DFT results

Q: What does HSE06 with spin-orbit coupling where it matters, over all directions give for PrIO5 (space group C2/c, #15) (carriers: electrons) (remark: without spin-orbit coupling)?
A: The mean electron effective mass is 0.53 m_e.

Task: estimate the r2SCAN, without spin-orbit coupling, over all directions result for AgZnGaTe3 (space group C222_1, #20).
Answer: mean electron effective mass 0.10 m_e

Task: estimate the r2SCAN, over all directions result for AgBiSCl2 (space group Cmcm, #63).
Answer: mean electron effective mass 0.40 m_e

Task: estimate the DFT-r2SCAN result for stannite CuZn2GaSe4 (space group I-42m, #121).
Answer: mean electron effective mass 0.12 m_e

Task: estimate the r2SCAN+rVV10 result for monoclinic LaTaO4 (space group P21/c).
Answer: mean electron effective mass 1.19 m_e

Task: estimate the r2SCAN, without spin-orbit coupling, over all directions result for SnGeS2 (space group Pmc21).
Answer: mean electron effective mass 0.35 m_e

Task: estimate the HSE06 with spin-orbit coupling where it matters, over all directions result for Mg2GeO4 (space group Pnma, #62).
Answer: mean electron effective mass 0.40 m_e

Task: estimate the HSE06 with spin-orbit coupling where it matters, over all directions result for Nd2ZnPtO6 (space group P2_1/c, #14) (remark: without spin-orbit coupling).
Answer: mean electron effective mass 1.24 m_e

Task: estimate the r2SCAN, without spin-orbit coupling, over all directions result for ZnBeSi2N4 (space group Pc, #7).
Answer: mean electron effective mass 0.41 m_e

Task: estimate the r2SCAN+U, without spin-orbit coupling, over all directions result for double perovskite Sr2CoNbO6 (space group Fm-3m, #225).
Answer: mean electron effective mass 0.62 m_e

Q: What does HSE06 with spin-orbit coupling where it matters, over all directions give for MgIn2N2 (space group R-3m, #166) (carriers: electrons)?
A: The mean electron effective mass is 0.12 m_e.

Task: estimate the r2SCAN+rVV10 result for alpha-AgSbS2 (space group C2/c, #15).
Answer: mean electron effective mass 0.73 m_e

Q: What does r2SCAN+rVV10, without spin-orbit coupling, over all directions give for LiAlMo2O8 (space group P-1, #2)?
A: The mean electron effective mass is 16.35 m_e.

Task: estimate the HSE06 with spin-orbit coupling where it matters, over all directions result for CaTi2O5 (space group Pmmn, #59).
Answer: mean electron effective mass 1.25 m_e

Task: estimate the HSE06 with spin-orbit coupling where it matters, over all directions result for cation-ordered wurtzite Zn3WN4.
Answer: mean electron effective mass 0.93 m_e

Task: estimate the r2SCAN, without spin-orbit coupling, over all directions result for AgAlS2 (space group P3m1, #156).
Answer: mean electron effective mass 0.27 m_e